Task: estimate the HSE06 ΔSCF on r²SCAN geometries result for the metal atom (of those within 4 Å) whose 1s level changes most at an O vacancy (charge +2) in amorphous InGaZnO_x (In/Ga/Zn molar ratio 1/4/1) (remark: not checked against measurements; a learned potential made the glass; some sites include a lasting rearrangement of the glass).
Answer: dispersion (1 s.d.) of indium 3d core-level shifts among the 5 such sites occupied by indium 0.31 eV

Q: What does HSE06 ΔSCF on r²SCAN geometries give for the metal atom (of those within 4 Å) whose 1s level changes most at interstitial H (charge +1) in In-Zn-O in the amorphous phase (In:Zn at. ratio 1:1) (remark: not checked against measurements; a learned potential made the glass; some sites include a lasting rearrangement of the glass)?
A: The dispersion (1 s.d.) of indium 3d core-level shifts among the 14 such sites occupied by indium is 0.16 eV.